Computed values

splitting of RuCl₂(CO)* into RuCl₂* + CO* on the mixed aluminum/ruthenium-terminated RuAl(110) surface was studied in harmonic transition-state theory on r2SCAN+rVV10//rev-vdW-DF2 (remark: the same calculation in rev-vdW-DF2 missed its lab check on barriers; the saddle has no imaginary mode on a rigid slab; the saddle is mainly another motion than the bond's breaking; the slab's lower magnetic state isn't used), where its log10(k_f/s⁻¹) at 200 °C equals 9.4, its log10(k_f/s⁻¹) at 300 °C equals 10.0, its log10(k_f/s⁻¹) at 400 °C equals 10.4 and its log10 of the reverse rate constant in s⁻¹ at 300 °C, per site at unit coverages equals 8.1. The Hᵢ–Hf_Y pair in cubic Y₂O₃ in Ia3̄ (lowest-energy structure taken separately for each charge) was studied in r2SCAN (remark: the pair may not be bound; not checked against measurements), where its lowest principal value of the defect elastic dipole, q = +2, Fermi energy at the valence-band maximum (expansion positive) equals -5.9 eV, its P_2 (principal elastic dipole components ordered P_1 ≤ P_2 ≤ P_3, positive = expansive), q = +2, E_F = E_VBM equals -2.2 eV and its largest principal value of the elastic dipole tensor in charge state +2 with the Fermi level at the VBM (positive for lattice expansion) equals -1.4 eV. Within B2GP-PLYP-D3(BJ)//ωB97X-D3(BJ), the gas-phase dissociative ionization e⁻ + MgCp(SiMe3) → Mg(SiMe3)⁺ + Cp + 2 e⁻ (remark: not checked against measurements) is found to have a minimum energy thermochemically required for the reaction at 0 K of 9.36 eV. a Ga adatom on Ru(101̄0) was studied in RPBE (remark: the same calculation in r2SCAN+rVV10 missed its lab check on barriers; the program warned about an electronic state; the slab's magnetism may be an artefact), where its hopping barrier along the easiest diffusion direction equals 0.321 eV.